DFT results

## LaFBr2 (space group P63/mmc)
HSE06+D3 results
V/N: 27.4 A^3/atom

## Ca2SiSe4 (space group Ama2)
EV93 results
computed Eg: 2.69 eV